Computed values

| Formula | Space group | System | Method | Remark | Result |
|---|---|---|---|---|---|
| NiPtSi2 | Pmn21 | - | DFT (PBEsol) | - | polycrystalline transverse sound velocity 2.899 km s⁻¹; θD from elastic constants 406.1 K |
| Ca2 N1 Sb1 Zn1 | P4/mmm, no. 123 | neutral vacant zinc site, 30-atom supercell, referenced to the pure elements | DFT (r2SCAN) | - | defect formation enthalpy ΔHf 0.64 eV |
| HfIrSn | F-43m | (110) surface, 6.7 Å film | mBEEF | doubtful: it includes the strain energy of another functional's geometry | surface energy 1.75 J m⁻² |
| intermetallic AgIn | P6/mmm, no. 191 | lithium substituting for silver, 1-in-18 replacement | DFT (r2SCAN) | - | unit cell dimension a 5.750 Å; cell parameter along the c axis 4.772 Å; mean dopant–neighbour distance over the 10 closest atoms 2.852 Å; change in average atomic volume -0.534 % |